Computed values

Ag2InBSe4 (I-4) by r2SCAN → electron effective mass 0.11 m0
Bi4SeTe5 (R-3m) by LDA → lowest ω_opt(Γ) (< 0 if imaginary) 20.37 cm-1